Calculated properties

According to revTPSS, PtNiGeSi [Pmn2_1, orthorhombic] has a near-Fermi-level density of states (DOS, window half-width ≈ 0.2 eV) of 0.258 states/eV per atom.

At the GGA-PBEsol level, Mn2AsCl [P3m1, trigonal] (remark: not the ground state) shows a near-Fermi-level density of states (DOS, window half-width ≈ 0.2 eV) of 0.862 states/eV per atom, an average v_F of 1.956 10⁵ m/s, a spin polarisation of the electronic states near the Fermi level of -65.29 % and a maximum spin magnetic moment on a single atom of 4.064 Bohr magnetons.

At the SCAN level, Hf2Nb3N5 [I4/mmm, tetragonal] shows a near-Fermi-level density of states (DOS, window half-width ≈ 0.2 eV) of 0.389 states/eV per atom.

At the rev-vdW-DF2 level, ScTaSe2Te2 [P3m1, trigonal] (ε_[11-20] = +1%, uniaxial) (remark: doubtful: the k-mesh, or the interpolation on it, may be too coarse) shows a near-Fermi-level density of states (DOS, window half-width ≈ 0.2 eV) of 0.645 states/eV per atom.

At the revTPSS level, HgSnSe2 [R-3m, rhombohedral] (keeping the PbSnSe2 lattice) shows a near-Fermi-level density of states (DOS, window half-width ≈ 0.2 eV) of 0.415 states/eV per atom and an average v_F of 5.295 10⁵ m/s.

According to GGA-PBE, MnFeCoNi [P4mm, tetragonal] (keeping the MnFePdNi lattice) has a near-Fermi-level density of states (DOS, window half-width ≈ 0.2 eV) of 1.018 states/eV per atom, an average v_F of 2.631 10⁵ m/s, a spin polarisation of the electronic states near the Fermi level of -57.76 % and a maximum spin magnetic moment on a single atom of 3.424 Bohr magnetons.

According to SCAN, ordered Ge0.125Sn0.875 [P-43m, cubic] has a near-Fermi-level density of states (DOS, window half-width ≈ 0.2 eV) of 0.078 states/eV per atom.

According to GGA-PBE, CSi2 [P-3m1] has a near-Fermi-level density of states (DOS, window half-width ≈ 0.2 eV) of 0.207 states/eV per atom.

According to GGA-PBEsol, PtRuGeSi [Pmc21] (remark: doubtful) has a near-Fermi-level density of states (DOS, window half-width ≈ 0.2 eV) of 0.119 states/eV per atom.

At the PBE+SOC level, B2 RuTi [Pm-3m] shows a near-Fermi-level density of states (DOS, window half-width ≈ 0.2 eV) of 0.268 states/eV per atom and an average v_F of 6.606 10⁵ m/s.

At the LAK level, Cd2AsI [P-6m2] (at 1 GPa) shows a near-Fermi-level density of states (DOS, window half-width ≈ 0.2 eV) of 0.168 states/eV per atom and an average v_F of 4.566 10⁵ m/s.

According to revPBE, Cs2PtAuF6 [Fm-3m] has a near-Fermi-level density of states (DOS, window half-width ≈ 0.2 eV) of 0.181 states/eV per atom.

According to revTPSS, Ni2Si [P63/mmc] (on the lattice of Ni2Ge) has a near-Fermi-level density of states (DOS, window half-width ≈ 0.2 eV) of 0.585 states/eV per atom and a maximum spin magnetic moment on a single atom of 0.000 Bohr magnetons.

According to revPBE, Cu2MgHfS4 [P-3m1, trigonal] has a near-Fermi-level density of states (DOS, window half-width ≈ 0.2 eV) of 0.447 states/eV per atom.

According to r²SCAN, YRu2P2 [I4/mmm] (+2% uniaxial strain along [001]) has a near-Fermi-level density of states (DOS, window half-width ≈ 0.2 eV) of 0.344 states/eV per atom, a strain energy per atom of 3.572 meV/atom and a uniaxial stress (tension positive) of 3.511 GPa.

At the GGA-PBE level, TiHf2NbSi4 [Pmmm, orthorhombic] (+3.6% shear, axes [010] and [001]) shows a near-Fermi-level density of states (DOS, window half-width ≈ 0.2 eV) of 0.520 states/eV per atom.

According to WC, Co2AgPd [P2/m, monoclinic] (ε_[001] = +1%, uniaxial) has a near-Fermi-level density of states (DOS, window half-width ≈ 0.2 eV) of 1.180 states/eV per atom, an average v_F of 2.789 10⁵ m/s, a spin polarisation of the electronic states near the Fermi level of -74.75 % and a maximum spin magnetic moment on a single atom of 1.809 Bohr magnetons.

At the LDA level, CoNiGeSi [Pmn21] (on the lattice of PdNiGeSi) shows a near-Fermi-level density of states (DOS, window half-width ≈ 0.2 eV) of 0.428 states/eV per atom.

At the GGA-PBE level, beta-cobalt aluminide shows a near-Fermi-level density of states (DOS, window half-width ≈ 0.2 eV) of 0.397 states/eV per atom.

According to GGA-PBE, lanthanum disilicide [P6/mmm, hexagonal] (keeping the LaGa2 lattice) has a near-Fermi-level density of states (DOS, window half-width ≈ 0.2 eV) of 0.738 states/eV per atom and an average v_F of 5.663 10⁵ m/s.

According to r²SCAN+D4, CuS [P42/mmc] (+3% uniaxial strain along [110], other dimensions held) has a near-Fermi-level density of states (DOS, window half-width ≈ 0.2 eV) of 0.391 states/eV per atom, an average v_F of 6.235 10⁵ m/s, a strain energy per atom of 4.029 meV/atom and a uniaxial stress (tension positive) of 2.425 GPa.

At the WC level, a sheet of NbSSe shows a near-Fermi-level density of states (DOS, window half-width ≈ 0.2 eV) of 0.929 states/eV per atom.

According to PBE+D3(BJ), zirconium ditelluride [P-3m1, trigonal] (under biaxial strain of +3% in the (0001) plane, other dimensions fixed) has a near-Fermi-level density of states (DOS, window half-width ≈ 0.2 eV) of 0.298 states/eV per atom, an average v_F of 4.482 10⁵ m/s, a strain energy per atom of 13.82 meV/atom and an average in-plane normal stress (+ tensile, − compressive) of 2.438 GPa.

At the optB88-vdW level, WSiC2 [R3m, rhombohedral] shows a near-Fermi-level density of states (DOS, window half-width ≈ 0.2 eV) of 0.398 states/eV per atom and an average v_F of 3.359 10⁵ m/s.